Compound & Symmetry & lab value & Theory & Result \\
\hline
TlPd$_{2}$Te$_{3}$ & P-3m1, trigonal & - & r2SCAN & mass density 8.07 g/cm³; energy relative to competing phases -49 meV/atom; cohesive energy 3.26 eV per atom; DOS at the Fermi level 0.06 per eV per atom \\
GaAsO$_{4}$ & C222$_{1}$, orthorhombic & GaAsO4 (P3121): formation enthalpy -240.6 kcal/mol, or -1.739 eV/atom (298 K) & r2SCAN & heat of formation -1.64 eV per atom \\
CaBi$_{2}$Te$_{4}$ & R-3m, rhombohedral & - & r2SCAN, of the electrons alone, at long wavelengths & birefringence Δn 0.650; refractive index 3.730 \\
Er2ZnGe3 & Fmmm & - & r2SCAN & mass density 8.55 g/cm³; energy relative to competing phases 115 meV/atom; DOS at the Fermi level 0.30 per eV per atom \\